[r2SCAN+rVV10] vacuum-separated HfO2 (010) slab containing 6 cation planes and constructed from the non-centrosymmetric orthorhombic structure (space group Pca2_1), polar axis c, 2×1 cell, bare, doped with 1 Si for Hf per 53 Å² cell, dopants in the outermost cation layer at the face with the higher vacuum level before doping (remark: not checked against measurements): dopant-induced mean bond-vector change of cation layer 1 (layers counted from the face with the higher vacuum level prior to doping) = 0.44 Å, dopant-induced mean bond-vector change of cation layer 2 (layers counted from the face with the higher vacuum level prior to doping) = 0.23 Å, dopant-induced mean bond-vector change of cation layer 3 (layers counted from the face with the higher vacuum level prior to doping) = 0.06 Å, dopant-induced mean bond-vector change of cation layer 4 (layers counted from the face with the higher vacuum level prior to doping) = 0.02 Å, dopant-induced mean bond-vector change of cation layer 5 (layers counted from the face with the higher vacuum level prior to doping) = 0.01 Å, dopant-induced mean bond-vector change of cation layer 6 (layers counted from the face with the higher vacuum level prior to doping) = 0.01 Å
[RPBE//r2SCAN+rVV10] fluorinated (-111) surface of monoclinic HfO2 with 18.3 F atoms per nm², ligand transfer F* + SiBr4 → Br* + SiFBr3, which hands Br to a top Hf atom (originally bonded to 5 F and 3 O), surface area of 1.31 nm² per cell (remark: not checked against measurements; the starting site has a lower form; the surface is metastable, as it has a lower form): E_ads of the reactant prior to reaction (more negative = stronger binding) = 0.37 eV, energy of the adsorbed product state with respect to the separated reactants = 1.86 eV, net reaction energy including product desorption, relative to the separated reactants, for the lowest-energy surface form found = 0.19 eV
[RPBE on rescaled r2SCAN geometries] Al3Ti (space group I4/mmm, No. 139), free-standing 1.83 nm thick (101) film, D022, 21 layers thick, both faces Al-terminated, termination plane 0.87 Å over the next Al layer, T = 300 K, conduction along [010] (remark: not checked against measurements): G_ball/W = 9.97 G₀/nm, ballistic conductance per unit cross-sectional area = 0.416 ×10¹⁵ S/m², ballistic conductance per unit area relative to bulk = 0.775, conductivity normalised by its bulk value at the same constant τ = 0.628
[HSE06 at r2SCAN's lattice] GaP, Si-Si pair (Si_Ga–Si_Ga), charge 0, Cs symmetry, local vibrational mode: the 3rd highest of 6 (remark: the structure may be metastable in r2SCAN): harmonic vibrational frequency (64-site supercell, single k-point) = 484 1/cm
[DFT-r2SCAN] SiC (space group F-43m, No. 216), under equibiaxial tensile strain in the (110) plane, relaxed along the normal: length of the most stretched Si–C bond at 22% biaxial strain = 2.394 Å
[r2SCAN+rVV10] polar Pca2_1 HfO2(001) slab between the (110) faces of two tungsten electrodes shorted together, 8 cation planes thick, bcc W strained to fit the film, abrupt single-domain model, polarization counted from cubic fluorite, with 1 O removed for each outermost cation at its top interface, polarized toward the top interface (remark: not checked against measurements): normalized out-of-plane polarization P/P_bulk in the middle of the film = 84 %
[transition-state theory on ωB97M-V//r2SCAN+rVV10] fivefold site on the (01-12) surface of GaF3, ligand transfer F* + SiHCl(CH3)2 → H* + SiFCl(CH3)2, which hands H to a top Ga atom (originally bonded to 5 F), surface area of 2.01 nm² per cell (remark: r2SCAN+rVV10 missed its lab check on barriers; a lower path may exist; the products lie above the transition state): log10 r (r in s⁻¹ per free site) from the gas phase at 1 Torr, 150 °C = 1.6, log10 r (r in s⁻¹ per free site) from the gas phase at 1 Torr, 250 °C = 1.2, log10 r (r in s⁻¹ per free site) from the gas phase at 1 Torr, 350 °C = 1.0, log10 of the first-order rate constant in s⁻¹ for reaction of the adsorbed reactant at 150 °C = 1.8, log10 of the first-order rate constant in s⁻¹ for reaction of the adsorbed reactant at 250 °C = 3.8, log10 of the first-order rate constant in s⁻¹ for reaction of the adsorbed reactant at 350 °C = 5.1
[r2SCAN+rVV10] a parallel bilayer of GaSe-type InS on ZrSe2 with its upper layer shifted 5/6 of the cell's long diagonal from AbC CaaC stacking, sites lettered from the bottom, anions in capitals, strained to a common lattice, AbC AbbA is at 1/3 (remark: not checked against measurements): energy relative to AbC AbbA stacking = 53.78 meV per unit cell, distance from the top atomic plane of the lower layer to the bottom atomic plane of the upper layer = 3.451 Å, potential step (top vacuum minus bottom vacuum) = 40.8 mV
[DFT-PBEsol] Ca-doped tetragonal (P42/nmc) ZrO2 with Ca on 6.25% of cation sites and compensating vacancies on 3.12% of O sites, lattice-matched to the polar phase's (001) plane under 0% biaxial strain, own minimum-energy orientation, cation disorder from a single Zr30Ca2O62 SQS (remark: not checked against measurements; the tetragonal cell is distorted, and is tetragonal only on average): shortest edge length of the pseudo-cubic unit cell = 5.079 Å, intermediate pseudocubic lattice parameter = 5.123 Å, length of the longest pseudocubic cell edge = 5.206 Å
[LAK on r2SCAN geometries] amorphous Ga2O3 (a-Ga2O3), O atom (bonded to 3 Ga; 3.46 Å from the defect) at interstitial H (charge -1; as H on metal; nearest metals Ga at 1.6 Å, Ga at 1.8 Å, Ga at 3.3 Å, Ga at 3.3 Å and Ga at 3.4 Å) (remark: such values missed their lab check; a learned potential made the glass; usually not the lowest form at this charge): nuclear quadrupole coupling constant C_Q of ¹⁷O = 5.23 MHz
[DFT-PBEsol] (101)-oriented alpha-cristobalite SiO2 with 4.9 Q3 Si-OH surface sites per nm², band of the bend of OH bonded to Hf and Si (one mode per cell) at the reacting site after the step O-HfCl3* + H2Se → O-HfCl2(SeH)* + HCl (earlier: HfCl4 binds at O-H and loses Cl as HCl), in-plane cell area of 1.6 nm² (remark: not checked against measurements; the product may have lower forms; rough, from few k-points): infrared band strength per cell, summed over the two in-plane axes = 100 km/mol
[transition-state theory on PBEsol with r2SCAN+rVV10's prefactor] a single Mn adatom on monolayer 1T-HfSe2 (remark: the same calculation in r2SCAN+rVV10 missed its lab check on barriers; a closer site of lower spin may have been missed): adatom hop rate per path along the easy diffusion direction at 25 °C = 0.30 s⁻¹, adatom hop rate per path along the easy diffusion direction at 100 °C = 130 s⁻¹, adatom hop rate per path along the easy diffusion direction at 250 °C = 130000 s⁻¹, adatom hop rate per path along the easy diffusion direction at 400 °C = 5.9e+06 s⁻¹
[PBE0-D3(BJ)/SMD//B3LYP-D4] aqueous cleavage of the Zr-O bond of ZrF3-OSi(OH)3 (a cluster model of a silicate of Zr) by water, 3 extra explicit H2O, pure water, hydrolysis reaction (remark: this method missed its lab check; the metal has fewer neighbors than in many solids, so may react far more easily than its film; the metal may hold too few waters; ωB97M-V's barriers on metals are below measured ones; forms with a further bridge, which can be much lower, were left out): Gibbs energy of activation at 25 °C taken as the largest increase from the reactants or any preceding minimum = 58.4 kJ/mol, log₁₀(k_TST/s⁻¹) per bond (pure H₂O, 25 °C) = 2.6
[DFT-PBEsol] tetragonal (P42/nmc) phase of ZrO2 with cation-site Al on 6.25% of cation sites and anion-site Cl on 3.12% of anion sites, zero external stress, random alloy modelled by one Zr30Al2O62Cl2 SQS (remark: not checked against measurements): shortest edge length of the pseudo-cubic unit cell = 5.087 Å, intermediate pseudocubic lattice parameter = 5.092 Å, length of the longest pseudocubic cell edge = 5.224 Å
[harmonic transition-state theory on r2SCAN+rVV10//rev-vdW-DF2] transfer of one hydrogen atom from AlH(CH3)2* to the surface, leaving Al(CH3)2*, on CoAl(110) (Al/Co-terminated, 6.6 preadsorbed CH3/nm²), in-plane cell area 0.91 nm² (remark: the same calculation in rev-vdW-DF2 missed its lab check on clean surfaces' barriers; the layer rearranges into a higher form than its reference, and a lower one may exist; the slab's lower magnetic state isn't used): base-10 logarithm of the forward reaction rate constant in s⁻¹ at 200 °C = 9.8, base-10 logarithm of the forward reaction rate constant in s⁻¹ at 300 °C = 10.2, base-10 logarithm of the forward reaction rate constant in s⁻¹ at 400 °C = 10.5
[rev-vdW-DF2] clean Ir(111), ordered monolayer of the phosphonic acid C6H7O3P (R-PO(OH)2 → RPO3H* + ½ H2, R = phenyl), packing density 3.93 molecules/nm², 2 per supercell (remark: not checked against measurements): work function of the bare surface = 5.80 eV
[DFT-HSE06] GaN, Pt interstitial (Pt_i), charge +1, spin 1/2, about C1 symmetry, nucleus: Pt with 3 N at 1.95 to 2.45 Å and 5 Ga at 2.23 to 2.67 Å, part of the defect and with the most spin (remark: transition-metal guests' couplings missed their lab check; the orbital term is left out, and may be large): anisotropic ¹⁹⁵Pt hyperfine coupling constant b (A∥ = a + 2b) = -177 MHz
[r2SCAN on r2SCAN+rVV10 geometries] bare Ta(110), surface Ta atom (bonded to 10 Ta, and to 2 F and S of the adsorbate; 0.1 Å above the adsorbate-free surface's top heavy atom) beside reacted SF6 (split into FS (on Ta) and 5 × F (on Ta)), coverage 0.81 per nm² (remark: other products may be lower): Bader atomic charge q(Ta) in the electronic ground state = 0.65 e, final-state Bader charge of Ta, including the core-hole charge = -0.01 e
[DFT-r2SCAN] tetragonal (P42/nmc) phase of Hf0.5Zr0.5O2 with cation-site La on 6.25% of cation sites and anion-site Cl on 3.12% of anion sites, zero external stress, random alloy modelled by one Hf15Zr15La2O62Cl2 SQS (remark: the same calculation in r2SCAN+rVV10 missed its lab check; the tetragonal cell is distorted, and is tetragonal only on average): energy above the polar orthorhombic phase (Pca2_1) = 25.3 meV per formula unit
[PBEsol + Landauer transport] nickel at a Σ3 (110) twist grain boundary in body-centered cubic molybdenum, taking the place of molybdenum atoms, 4.75 solute atoms per square nanometre (remark: the same calculation in r2SCAN missed its lab check on pure metals' clean boundaries; may not be converged): impurity-induced excess boundary resistance (resistance × area) = 0.007 fΩ m², areal resistance = 0.748 fΩ m², mean reflection coefficient for electrons = 47.2 %, Landauer conductance per unit area = 0.6319 ×10¹⁵ S/m²
[r2SCAN + Landauer transport] Cu at the Σ = 9 (114)[1-10] symmetric tilt grain boundary in fcc Rh, taking the place of rhodium atoms, 3.26 solute atoms per square nanometre (remark: this method missed its lab check on pure metals' clean boundaries; may not be converged): impurity-induced excess boundary resistance (resistance × area) = 0.047 fΩ m², areal resistance = 0.457 fΩ m², mean reflection coefficient for electrons = 52.0 %, Landauer conductance per unit area = 1.138 ×10¹⁵ S/m²
[DFT-r2SCAN] amorphous oxide of In and Zn in the atomic ratio 1:2, O atom (bonded to 2 In and 2 Zn; 2.73 Å from the defect) at interstitial H (charge -1; as a hydroxyl; nearest metals Zn at 2.4 Å, Zn at 2.5 Å, Zn at 2.5 Å, Zn at 2.5 Å and In at 3.1 Å) (remark: such values missed their lab check; a learned potential made the glass; it may ionize in a larger cell; metals trap two of the electrons, and in HSE06 such forms are almost never as stable as charge +1; includes a lasting rearrangement of the glass): nuclear quadrupole coupling constant C_Q of ¹⁷O = -1.98 MHz, asymmetry parameter of the nuclear quadrupole interaction = 0.54
[PBEsol at r2SCAN's lattice] wurtzite AlN (space group P63mc), N on Al's site, charge +3, Cs symmetry: average N–N bond length over 3 bonds to the defect N = 1.368 Å
[DFT-r2SCAN] amorphous oxide of In and Ga in the atomic ratio 1:2, Ga atom (bonded to 4 O; 2.99 Å from the defect) at an O vacancy holding two H (charge +2; as one H on metal and a hydroxyl; the missing O was bonded to 2 In and 1 Ga; nearest metals Ga at 1.9 Å, In at 2.7 Å, Ga at 3.0 Å, Ga at 3.2 Å and In at 3.4 Å) (remark: not checked against measurements; a learned potential made the glass; without the cell's charged background, about 0.2 eV higher per unit of positive charge; with the core hole its sign may differ): ΔEB(Ga 1s, initial state) with respect to the pristine-film Ga average = -0.04 eV, initial-state Ga 1s core-level shift (CLS) from the same atom's binding energy in the pristine structure = 0.10 eV
[r2SCAN ΔSCF on r2SCAN+rVV10 geometries] a-Al2O3 with OH coverage of 7.2 nm⁻², C atom (in a molecule with no bond to the surface; bonded to 3 H and Si; one of 3 alike) of intact adsorbed SiMe3(NEt2), adsorbate coverage of 0.90 per nm² (remark: not checked against measurements; one small patch, and a learned potential made the glass; the surface is metastable, as it has a lower form): core-level C 1s binding-energy shift (relative to C bonded to 3 H and Si in gaseous SiMe3(NEt2)) = -0.36 eV, initial-state part of the C 1s shift (relative to C bonded to 3 H and Si in gaseous SiMe3(NEt2)) = 0.49 eV, final-state (screening) part of the C 1s shift (relative to C bonded to 3 H and Si in gaseous SiMe3(NEt2)) = -0.85 eV
[LAK on r2SCAN geometries] amorphous InGaZnO_x (In/Ga/Zn molar ratio 3/2/1), Zn atom (bonded to 3 O; to 4 O without the defect; 2.51 Å from the defect) at an O vacancy (charge 0; the missing O was bonded to 1 In, 1 Ga and 2 Zn; nearest metals Ga at 1.7 Å, Zn at 2.0 Å, In at 2.4 Å, Zn at 2.5 Å and Ga at 3.2 Å) (remark: such values missed their lab check; a learned potential made the glass): electric quadrupole interaction constant C_Q(⁶⁷Zn) = 53.4 MHz
[HSE06 on r2SCAN geometries] amorphous InGaZnO_x (In/Ga/Zn molar ratio 5/1/6), In atom (bonded to 6 O; 2.62 Å from the defect) at interstitial H (charge -1; as a hydroxyl; nearest metals Zn at 2.4 Å, Zn at 2.4 Å, In at 2.6 Å, In at 2.7 Å and Ga at 3.1 Å) (remark: such values missed their lab check, which had only other elements; a learned potential made the glass; it may ionize in a larger cell; metals trap two of the electrons, and in HSE06 such forms are almost never as stable as charge +1): nuclear quadrupole interaction constant C_Q(¹¹⁵In) = -229 MHz
[HSE06-D3(BJ)//r2SCAN+rVV10] (111) surface of silicon with one Cl atop every top-layer Si atom, etch step (*Si)2SiCl2 + Cl(g) → (*Si)SiCl3 + *Si• (Cl• breaking the Si-Si back bond; once the site has reacted with 1 Cl2), surface area of 1.15 nm² per cell (remark: this method missed its lab check on barriers; an adsorbed atom starts beneath the surface; includes the strain of a crowded layer; semilocal DFT tends to lower or remove radicals' barriers): E(TS) − E(adsorbed state) = 0.46 eV
[binary-encounter-Bethe (BEB) theory on Hartree-Fock orbitals with an ωB97M-V threshold] gaseous ClO3F, name: fluorotrioxochlorine (remark: this method missed its lab check): maximum total electron-impact ionization cross section = 6.41 Å²
[DFT-PBEsol] Mn substituting for Co at the Σ3 (112)[1-10] symmetric tilt grain boundary in fluorite CoSi2, 0.96 solute atoms per nm² (remark: not checked against measurements): ΔE_seg, most stable site, referenced to the like site in bulk CoSi2 (negative for binding) = -0.67 eV
[RPBE on r2SCAN geometries] Hf_i in amorphous W36Si14N50, largest interstitial voids as initial sites, relaxed, arithmetic mean over sites (remark: the same calculation in r2SCAN missed its lab check; a learned potential made the glass; an estimate, as the glass settled further at some sites; single hops understate the barrier to diffusion): solution energy at the saddle point of the lowest-barrier hop, relative to bulk Hf = 0.36 eV
[ωB97X-D3(BJ)] gaseous SiMe3(hfac)⁻, doublet, anion of: (hexafluoroacetylacetonato)trimethylsilane: length of the shortest bond between central Si and ligand C = 1.864 Å, center-to-ligand d_max(Si–C) = 1.883 Å, length of the shortest bond between central Si and ligand O = 1.664 Å, center-to-ligand d_max(Si–O) = 3.088 Å, min ∠C-Si-C = 108 degrees, maximum C–Si–C valence angle = 114 degrees